MgYNi<sub>2</sub>Si<sub>2</sub> (P-3m1) | DFT (PBEsol) | C33 176.6 GPa | C44 63.19 GPa | Poisson's ratio (Hill) 0.263 | longitudinal wave speed c<sub>L</sub> in a polycrystal 6.403 km/s | v<sub>t</sub> (polycrystal) 3.631 km/s | Debye temperature Θ<sub>D</sub> from the average sound velocity 483.9 K
TiSnPtS<sub>6</sub> (Cm) | r2SCAN+rVV10 | unit-cell parameter a 13.28 angstrom | cell parameter along the b axis 3.541 angstrom | lattice constant c 8.174 angstrom | density 4.976 g/cc | avg. NN distance r<sub>NN</sub> 2.416 angstrom | β (conventional cell) 105.8 °